Computed values

Calculations on a Zn atom (bonded to 4 O; 2.10 Å from the defect) at an O vacancy holding one H (charge +1; as H on metal; the missing O was bonded to 1 Ga and 3 Zn; nearest metals Ga at 1.8 Å, Zn at 2.1 Å, Zn at 2.3 Å, Zn at 2.8 Å and Zn at 2.9 Å) in melt-quenched amorphous InGaZnO4 (quench rate 270 K/ps) with r2SCAN meta-GGA (remark: not checked against measurements; a learned potential made the glass; without the cell's charged background, about 0.2 eV higher per unit of positive charge; with the core hole its sign may differ) yield a Zn 1s BE shift (initial state only) vs. mean Zn BE of the defect-free film of 0.34 eV and an initial-state Zn 1s core-level binding energy shift relative to the same atom in the defect-free structure of 0.50 eV.